DFT results

Compound  Symmetry  Theory  Result
Bi1 La3 S6  #148  r2SCAN+rVV10 and r2SCAN  m*_pol (electron) 2.4 m_e; hole polaron effective mass 1.9 m_e
B1 C4 Cu1 N4  #215  DFT-r2SCAN  m*_pol (electron) 4.7 m_e; hole polaron effective mass 7.7 m_e
BiInO3  Pna21  DFT-r2SCAN  m*_pol (electron) 2.2 m_e
Ge3 Nb1 O9 Rb1  #188  DFT-r2SCAN  m*_pol (electron) 4.8 m_e